{"compound": "Ca4As2S", "space_group": "P3m1, trigonal", "method": "PBEsol", "remark": "doubtful", "electronic density of states near the Fermi level (within about 0.2 eV) [states/eV per atom]": 0.544}